[PBEsol] Y3CoInS7 (P63): volume per atom = 20 Å^3/atom
[r2SCAN] FeCoZn (P63/mmc): calculated density = 8.359 g cm⁻³, avg. NN distance r_NN = 2.397 Å, a = 4.110 Å, length of lattice vector c = 4.893 Å, mean Zn-site bond distance (CN = 11) = 2.548 Å
[HSE06] La2Zn5Al3 (P-4m2): volume per atom = 20 Å^3/atom
[HSE06] MgZn3Te4 (P-43m): incompressibility = 45 GPa
[PBEsol] Rh4CuZnGa2 (P4/mmm): formation energy = -0.5 eV per atom
[PBEsol+D3(BJ)] Au2MgSiS3Se (Cm): conduction-band effective mass = 0.44 m₀
[r²SCAN+D3(BJ)] HfPt2Se4Te2 (Cm), -1% biaxial strain in the (001) plane: energy difference ΔE with respect to the unstrained lattice = 2.133 meV per atom, average of the two in-plane principal stresses (tension taken as positive) = -1.288 GPa
[PBEsol] Am2O2BrCl (P4mm), biaxially strained by +1% in the (100) plane: length of lattice vector c = 7.153 Å, calculated density = 9.493 g cm⁻³, avg. NN distance r_NN = 2.562 Å, shortest Br–X distance (X in the first shell) = 3.177 Å, maximum distance from Br to its first-shell neighbors = 3.417 Å, strain component in the direction normal to (100) = -0.726 %
[MVS] Mn2GeCl6 (C2/m): orientationally averaged effective hole mass (harmonic average) = 1.697 m₀, max. atomic spin moment m_s = 4.551 μ_B
[rev-vdW-DF2] SrGeH6 (Fm-3m): formation energy = 0.1 eV per atom
[PBEsol] NiPt3Si8 (Pm-3m), biaxially strained by +1.2% in the (110) plane: reflectance at 589 nm = 43.96 %, extinction coefficient κ (λ = 193 nm) = 2.270
[HSE12s] In2AlPAs2 (P3m1): computed lowest direct bandgap = 1.239 eV, orientationally averaged effective hole mass (harmonic average) = 0.203 m₀
[r²SCAN+rVV10] ZnCrF6 (R-3): volume per atom = 11 Å^3/atom
[PET-MAD-S 1.6+D3(BJ) (machine-learned potential)] C4H8N2O2Se (P-1), +3% uniaxial deformation along [010]: volume per atom = 10 Å^3/atom
[PBEsol] Al5N3As2 (C2) (remark: doubtful): orientationally averaged electronic relative permittivity ε_r,∞ = 8.445, isotropically averaged refractive index n(λ → ∞) = 2.906
[r²SCAN+rVV10] Co11Si5 (Pm-3m): formation energy = -0.3 eV per atom
[r2SCAN] In5GaTe8 (I-4): N(E) within ~0.4 eV of E_F = 0.288 states/eV per atom
[MACE-MPA-0+D3(BJ) (machine-learned potential)] ScInO3 (Pmn21): volume per atom = 11 Å^3/atom
[WC] HfRu2TiN2 (Pm), on the lattice of HfZr2TiN2: computed energy band gap = 0.0 eV
[r²SCAN+rVV10] monoclinic MgWO4, biaxially strained by -0.5% in the (001) plane: computed energy band gap = 3.7 eV; vs experiment: unstrained MgWO4 (wolframite, P2/c): band gap 4.06 eV (direct, optical absorption)
[MEAM (force field)] Fe5CoNi (Cm), -1.5% biaxial strain in the (100) plane: energy difference ΔE with respect to the unstrained lattice = 3.093 meV per atom, average of the two in-plane principal stresses (tension taken as positive) = -2.656 GPa
[PET-OMat-S (machine-learned potential)] Pd6Ge2Si (P-62m): elastic stiffness coefficient c44 = 75.44 GPa, polycrystalline Poisson's ratio ν (Hill average) = 0.370, aggregate compressional wave velocity V_P = 4.633 km s⁻¹, transverse sound velocity v_t of the polycrystalline aggregate = 2.106 km s⁻¹, elastic Debye temperature θ_D = 286.5 K
[rVV10] Rb2HCl (P4/mmm): orientationally averaged effective hole mass (harmonic average) = 1.469 m₀, Hill-averaged shear modulus G_H = 8.94 GPa, aggregate Young's modulus Y (VRH) = 22.83 GPa, elastic stiffness coefficient c11 = 28.48 GPa, elastic stiffness coefficient c12 = 17.96 GPa
[TASK] Cs2HfBr5I (I4mm) (remark: doubtful): conduction-band effective mass = 1.67 m₀